Calculated properties

Within transition-state theory on optB88-vdW//r2SCAN+rVV10, the reaction [C4H10O3Si]H* + MoO2Cl2 → [C4H10O3Si]MoO2Cl* + HCl at a full inhibitor layer of butyltrihydroxysilane (bound by Si(nBu)(OH)3 + OH* → SiC4H11O3* + H2O; 3.6 per nm²) on amorphous Al2O3 surface bearing 7.2 OH groups per nm² (1.11 nm² supercell, gas pressure 10 Pa) (remark: not checked against measurements; an unconfirmed saddle; one patch of a glass that a learned potential made; the slab has a lower form; with estimated vibrations) is found to have an Arrhenius activation energy for reaction from the adsorbed state (400 °C) of 0.82 eV, a log10(k/s⁻¹) from the adsorbed state at 400 °C of 7.1 and a lg of the reactive collision probability at the surface at 400 °C of -5.0.
Within r2SCAN ΔSCF on HSE06 geometries, a Si atom (bonded to 1 H at 1.49 Å and 4 O at 1.69 to 1.75 Å; bonded to the added H; 4.3 Å into the amorphous SiO2 from the interface) at interstitial H (charge -1; 5.3 Å into the amorphous SiO2 from the interface) in a stack of SiO2 on Si(001) under 1.5% biaxial tension (remark: atoms' shifts narrowly missed their lab check; one small model of the interface; the frozen core made Si's shifts 12% too large in test molecules) is found to have a ΔE_B(Si 2p) relative to the same atom in the defect-free system of -2.35 eV.
Within B2GP-PLYP-D3(BJ)//ωB97X-D3(BJ), the gas-phase dissociative ionization e⁻ + C3F8 → C2F5⁺ + CF3 + 2 e⁻ (parent molecule: octafluoropropane) (remark: this method's mean absolute error is over its lab check's limit) is found to have a 0 K thermochemical threshold energy of 13.09 eV.
Within r2SCAN+rVV10, H2 adsorbed on TiN(111), with a full layer of O in the places of the next N, and H on one O in three, carrying the product of O-H* + RuO4 → O* and (RuO4·H)* (surface cell area 0.93 nm²) (remark: a structure isn't fully relaxed; includes a rearrangement of the surface; the adsorbed molecule has a nearly broken bond; the reference surface relaxed to a lower form) is found to have a shift in the slab cell's dipole moment caused by adsorption (positive end towards vacuum counted as positive) of 0.43 e Å, a ΔΦ_ads of -0.85 eV, a zero-point vibrational energy correction to E_ads of 0.17 eV and an entropy change upon adsorption within the harmonic approximation, T = 250 °C, p = 1 bar of -129 J/(mol K).
Within DFT-r2SCAN, an O atom (bonded to 4 In; 2.71 Å from the defect) at an O vacancy (charge +2; the missing O was bonded to 3 In; nearest metals In at 1.9 Å, In at 2.3 Å, In at 2.4 Å, In at 3.1 Å and Ga at 3.2 Å) in indium gallium oxide (amorphous, 1 In per 1 Ga) (remark: such values missed their lab check; a learned potential made the glass) is found to have an oxygen-17 quadrupolar coupling C_Q of 2.77 MHz and an electric field gradient asymmetry parameter of 0.45.
An H atom (neighbours In at 1.73 Å (which has 4 O); nearest O at 2.42 and 2.49 Å) at interstitial H (charge -1; as H on metal; nearest metals In at 1.7 Å, Ga at 2.4 Å, In at 2.6 Å, In at 3.1 Å and In at 3.2 Å) in glassy InGaZnO4 was studied in DFT-r2SCAN (remark: such values missed their lab check, which had only other elements; a learned potential made the glass; usually not the lowest form at this charge), where its ²H C_Q equals 0.064 MHz and its electric field gradient asymmetry parameter equals 0.10.
Within r2SCAN+rVV10, the reaction In(CH3)* + F* + CH4(g) → In(CH3)2* + HF(g) at a top In atom (originally bonded to 6 F) on InF3(01-12) facet (1.17 nm² supercell) (remark: not checked against measurements; a state may be metastable) is found to have a reaction energy of ligand uptake of 1.82 eV.
ScBr3 adsorbed on the Al/Sc termination of Al3Sc(111) was studied in rev-vdW-DF2 (remark: this method missed its lab check on binding energies), where its ΔG_ads (harmonic approximation, 200 °C, 10 Pa) equals -1.82 eV, its ΔG_ads (harmonic approximation, 300 °C, 10 Pa) equals -1.55 eV and its ΔG_ads (harmonic approximation, 400 °C, 10 Pa) equals -1.28 eV.
Within DFT-PBEsol, a P_Al center in nickel monoaluminide [Pm-3m] (remark: not checked against measurements) is found to have a defect formation energy relative to the lowest-energy P site at the Ni-rich limit where a native defect becomes spontaneous of 0.00 eV, a defect formation energy relative to the lowest-energy P site at the Al-rich limit where a native defect becomes spontaneous of 0.00 eV and an E_f − E_f,min for P sites at mid-range chemical potentials of 0.00 eV.
Within r2SCAN + Boltzmann transport with a constant mean free path, BaPtSi3 [I4mm] (cell and coordinates from the r²SCAN meta-GGA) (remark: this method missed its lab check) is found to have an apparent carrier concentration from the magnitude of the mean Hall coefficient at 295 K of 3.47 ×10²² cm⁻³ and a ratio of Hall mobility to mean free path (in nm) at 295 K of 1.08 cm² V⁻¹ s⁻¹.
Within r2SCAN+rVV10, the reaction N(surface) + 3/2 F2(g) → 3 F(surface) + 1/2 N2(g) on initially bare AlN(10-10), after replacing 3.2 N per nm² by 3 F each (0.93 nm² cell) (remark: not checked against measurements) is found to have an average reaction energy from zero to this coverage of -13.65 eV.
the second transition state in the aqueous cleavage of the Si-H bond of Si(OSiH3)3-H (a cluster model of silicon's native oxide) by OH⁻ (3 further explicit waters, etchant at 1 mol/L, associative path; at this point: Si-H breaks) was studied in B3LYP-D4/C-PCM, where its distance between the central Si and the leaving H equals 2.159 Å and its imaginary frequency (absolute value) equals 328 cm⁻¹.
An F atom (in F4S, which has no bond to the surface; bonded to S; F-S 1.56 Å; one of 2 alike) of reacted SF6 (split into F4S (with no bond to the surface) and 2 × F (on Si)) on dimerized (100) surface of Si0.5Ge0.5 with (2×1) periodicity and one hydrogen atom adsorbed on each dimer atom (surface coverage 0.82 nm⁻²) was studied in r2SCAN on r2SCAN+rVV10 geometries (remark: one random arrangement of the alloy; other products may be lower; less sure, as electrons probably drifted into a level that the hole pulls down; a charge-transfer final state, so the main line may lie higher), where its final-state partial charge on F from Bader analysis, including the charge of the core hole equals 0.03 e and its extra electrons in the adsorbate's Bader volumes with the core hole relative to the ground state (overestimate of charge transfer) equals 0.41.
Within r2SCAN+rVV10 on rev-vdW-DF2 geometries, an ordered monolayer of the sulfonic acid C6H6O3S (R-SO3H → RSO3* + ½ H2, R = phenyl) on bare W(110) substrate (coverage 4.04 molecules nm⁻², 2 per surface cell) (remark: this kind of calculation missed its lab check; such changes were mostly too negative) is found to have a coating-induced work function change of -3.38 eV.
An O atom (bonded to 4 Zn; 2.92 Å from the defect) at interstitial H (charge -1; as H on metal; nearest metals Zn at 1.6 Å, Zn at 1.7 Å, Ga at 2.3 Å, Zn at 2.9 Å and Zn at 3.0 Å) in amorphous mixed oxide of indium, gallium and zinc in the atomic proportions 1:3:6 was studied in DFT-r2SCAN (remark: such values missed their lab check; a learned potential made the glass; usually not the lowest form at this charge), where its oxygen-17 quadrupolar coupling C_Q equals -1.35 MHz and its electric field gradient asymmetry parameter equals 0.75.
Within RPBE, Cl at the asymmetric 61.9° grain boundary (1 -5 5)/(-7 -1 1) (Σ17) in fluorite CoSi2 (most stable arrangement found, 3.96 solute atoms per nm²) (remark: not checked against measurements; the solute changed the boundary's structure; a lower structure may exist) is found to have a mean E_seg per solute atom (vs. most stable site in bulk CoSi2, negative = bound) of -4.33 eV.
Within scalar-relativistic r2SCAN, the Li–Xe pair (neutral atoms, isolated) (lowest-energy electronic state found) is found to have a HOMO energy at 2.4 Å of -2.61 eV, a HOMO energy at 2.6 Å of -2.68 eV, a HOMO energy at 2.8 Å of -2.77 eV, a HOMO energy at 3 Å of -2.86 eV, a HOMO energy at 3.25 Å of -2.98 eV and a HOMO energy at 3.5 Å of -3.07 eV.
Within HSE06 on r2SCAN+rVV10 geometries, sphalerite-type Al0.67Sc0.33N with Ga occupying 25% of the cation sublattice (zero pressure, one Al20Sc16Ga12N48 SQS) (remark: this method missed its lab check) is found to have a calculated E_g (counting any defect levels) of 4.10 eV.
Within HSE06 on r2SCAN+rVV10 geometries, polar orthorhombic (Pca21) HfO2 with Zr on 25% of the cation sites (fully relaxed, one Hf24Zr8O64 SQS, lowest unconstrained polarization switching pathway found for 32 f.u.) is found to have a calculated E_g (at the transition state) of 5.82 eV.
Within CCSD(T)//ωB97X-D3(BJ), dissociative electron attachment to gas-phase ZrClI yielding ZrI⁻ + Cl (remark: not checked against measurements) is found to have a 0 K thermochemical threshold energy of 4.01 eV.
Within RPBE, tantalum [Im-3m] ([111] tensile deformation with full transverse and shear relaxation) is found to have a tensile stress (true) at 1% extension of 1.90 GPa, a tensile stress (true) at 2.5% extension of 4.70 GPa, a tensile stress (true) at 5% extension of 8.78 GPa, a tensile stress (true) at 7.5% extension of 11.3 GPa, a tensile stress (true) at 8.8% extension of 11.7 GPa and a tensile stress (true) at 9.4% extension of 11.7 GPa.
The reaction O-H* + MoCl5 → O-MoCl4* + HCl at a full inhibitor layer of butylphosphonic acid (bound by BuPO3H2 + OH* → PC4H10O3* + H2O; 3.3 per nm²), less one molecule per cell, on amorphous HfO2 surface bearing 6.7 OH groups per nm² (1.19 nm² supercell, gas pressure 10 Pa) was studied in transition-state theory on optB88-vdW//r2SCAN+rVV10 (remark: not checked against measurements; a product has no bond to the surface, and might desorb; from a constrained structure, not a true saddle; one patch of a glass that a learned potential made; the separated products may be too high; with estimated vibrations), where its base-10 logarithm of the per-site net rate in s⁻¹ at 250 °C, assuming no competing reactions equals 4.1, its base-10 logarithm of the per-site net rate in s⁻¹ at 400 °C, assuming no competing reactions equals 4.0 and its base-10 logarithm of the per-site net rate in s⁻¹ at 550 °C, assuming no competing reactions equals 3.3.
the reaction Zn(C2H5)(hfac)* → Zn(hfac)* + C2H5* on Rh(111) (hfac: hexafluoroacetylacetonate) was studied in rev-vdW-DF2, where its Zn-C separation at the saddle point for the dissociating bond equals 2.62 Å, its imaginary frequency of the transition state (magnitude, rigid slab) equals 83 cm⁻¹, its net QTAIM charge on the adsorbate in the transition state equals -0.39 e and its zero-point energy contribution to the forward activation barrier equals -0.03 eV.
The N_C–H_i complex in 4H-silicon carbide (quasi-cubic C site, spin moment 0 μB in charge state +2 and 1 μB in charge state +1) was studied in DFT-r2SCAN (remark: it has rearranged away from the named sites; one charge is never the lowest (negative U); the pair isn't bound at some charges), where its configuration coordinate displacement ΔQ for the +2/+1 transition equals 1.77 amu^½ Å and its maximum ionic displacement between the +2 and +1 charge states equals 1.26 Å.